Calculated properties

SnSi<sub>2</sub>O<sub>6</sub> (space group C2, no. 5), neutral oxygen vacancy (site 3 of 3), 36-atom supercell
functional: r2SCANh
calculated widest gap near the Fermi level: 4.614 eV
calculated gap between filled and empty levels: 4.614 eV

TiWCN(11-20) slab (space group P3m1, no. 156), d<sub>slab</sub> = 8.6 Å
functional: GGA-PBEsol
remark: doubtful: it includes the strain energy of another functional's geometry
surface energy: 3.46 J/m²

alpha-cristobalite SiO2 (space group P41212), neutral O interstitial, 24-atom cell
functional: HSE06@PBE
calculated widest gap near the Fermi level: 6.868 eV
calculated gap between filled and empty levels: 6.868 eV
experiment: undoped SiO2 (phase not stated): band gap 9.0 eV (300 K)

2H-BaMnO<sub>3</sub>(11-20) slab (space group P6<sub>3</sub>/mmc, no. 194), d<sub>slab</sub> = 5.8 Å
functional: GGA-PBEsol
remark: not the ground state; doubtful: it includes the strain energy of another functional's geometry
surface energy: 0.88 J/m²

B2 CoAl, neutral cobalt-on-aluminum antisite defect, 32-atom supercell
functional: GGA-PBEsol
density of states within about 0.4 eV of the Fermi level: 0.617 states/eV per atom
spin polarisation near the Fermi level: -13.43 %
net spin moment of the cell: 2.983 μB
largest spin moment on one atom: 1.531 μB

CdHgS2 (space group P3m1), (11-20) surface, 4.2 Å film
functional: GGA-PBE
surface energy: 0.19 J/m²

Au (space group Fm-3m), (311) surface, 11.1 Å film
functional: EAM (force field)
surface energy: 1.50 J/m²
experiment: Au (Fm-3m): mean surface energy 1.37 J/m² (in ultra high vacuum or helium)

monoclinic HfO<sub>2</sub>(001) slab (space group P2<sub>1</sub>/c, no. 14), d<sub>slab</sub> = 7.8 Å
functional: optB88-vdW
ionization energy: 7.46 eV

3C-SiC (space group F-43m), (110) surface, 6.2 Å film, hydrogen-capped
functional: GGA-PBEsol
distance between the film's outermost nuclei other than H: 4.608 Å
shortest distance between two atoms other than H: 1.871 Å

fcc NiH
functional: r²SCAN
density of states within about 0.2 eV of the Fermi level: 0.397 states/eV per atom
mean Fermi velocity: 4.321 10⁵ m/s

In3GaSe4 (space group Cm)
functional: revPBE+D3(BJ)
electron effective mass: 0.08 electron masses

PdCuP (space group P-62m, no. 189)
functional: TPSS
density of states within about 0.4 eV of the Fermi level: 0.401 states/eV per atom

Ta2W2Mo (space group I4mm), (110) surface, 9.1 Å film
functional: GGA-PBE
density of states within about 0.2 eV of the Fermi level: 0.750 states/eV per atom

SnSi<sub>2</sub>Ge<sub>3</sub> (space group Imm2, no. 44)
functional: GGA-PBEsol
lattice constant a: 4.043 Å
lattice constant b: 12.12 Å
lattice constant c: 5.725 Å
density: 4.652 g/cm³
mean distance to the nearest neighbour: 2.429 Å
shortest distance between two atoms other than H: 2.394 Å

MgSn2Br6 (space group P-31m), (10-10) surface, 6.2 Å film
functional: MACE-MPA-0 (machine-learned potential)
surface energy: 0.15 J/m²

Sn<sub>3</sub>SSe<sub>5</sub> (space group Cm, no. 8)
functional: PET-OMAD-S+D3(BJ) (machine-learned potential)
volume: 23.0 Å³ per atom